Computed values

PBE predicts that PtPd2NiGe4 (Pm) (-1.5% biaxial strain in the (001) plane) has a density of states within about 0.2 eV of the Fermi energy of 0.339 states/eV per atom, an E_strain of 4.244 meV/atom and an average in-plane normal stress (+ tensile, − compressive) of -2.817 GPa.
PW91 gives InTlSSe (P4/mmm) (+2.4% biaxial strain in the (100) plane) a density of states within about 0.2 eV of the Fermi energy of 0.549 states/eV per atom, a Fermi-surface average of v_F of 6.685 10⁵ m/s, an E_strain of 6.610 meV/atom and an average in-plane normal stress (+ tensile, − compressive) of 1.619 GPa.
In experiments on unstrained FeBiO3 (R3c), the ordered moment is 3.8 μB (for Fe, approximate). PBE predicts that rhombohedral FeBiO3 (-3% biaxial strain in the (10-10) plane, other dimensions held) (remark: not the ground state) has a density of states within about 0.2 eV of the Fermi energy of 0.623 states/eV per atom, a spin polarization near the Fermi level of -59.71 %, a largest atomic spin magnetic moment of 2.905 Bohr magnetons, an E_strain of 12.77 meV/atom and an average in-plane normal stress (+ tensile, − compressive) of -5.560 GPa.
PBE predicts that InCu2 (Amm2) (on the lattice of Ag2In) has a density of states within about 0.2 eV of the Fermi energy of 0.380 states/eV per atom.
r2SCAN gives a two-dimensional structure of TiWSe3Te a density of states within about 0.2 eV of the Fermi energy of 0.442 states/eV per atom.
WC predicts that GaIn2Sb3 (P3m1) (+4.5% biaxial strain in the (10-10) plane) has a density of states within about 0.2 eV of the Fermi energy of 0.058 states/eV per atom.
r2SCAN predicts that cubic MoC (on the lattice of NbC) has a density of states within about 0.2 eV of the Fermi energy of 0.695 states/eV per atom, a Fermi-surface average of v_F of 5.501 10⁵ m/s and a largest atomic spin magnetic moment of 0.000 Bohr magnetons.
PBE gives Ti2TaCo3 (P4/mmm) a density of states within about 0.2 eV of the Fermi energy of 0.889 states/eV per atom.
LDA predicts that TlCdAg2 (Pmm2) (-3% uniaxial strain along [100]) has a density of states within about 0.2 eV of the Fermi energy of 0.320 states/eV per atom.
PBE predicts that ordered Hf0.5Ti0.5Si (P21/m) (+2% uniaxial strain along [010]) has a density of states within about 0.2 eV of the Fermi energy of 0.270 states/eV per atom, an E_strain of 3.559 meV/atom and a σ_uniaxial (tensile > 0) of 3.684 GPa.
LDA gives CuAg2Co (Pmm2) (at 6 GPa) a density of states within about 0.2 eV of the Fermi energy of 0.916 states/eV per atom, a spin polarization near the Fermi level of -68.85 % and a largest atomic spin magnetic moment of 1.620 Bohr magnetons.
rev-vdW-DF2 predicts that PdPtSe2 (R3m) has a density of states within about 0.2 eV of the Fermi energy of 0.554 states/eV per atom and a Fermi-surface average of v_F of 6.328 10⁵ m/s.